Simulation summary

Compound; Space group; Functional; Remark; Energy of mixing from Zn7S3Te4 and Zn7S3Se4 in the Imm2 structure [meV/atom]
Zn7S3Te3Se; #8; HSE06; doubtful: it includes the strain energy of another functional's geometry; 4.218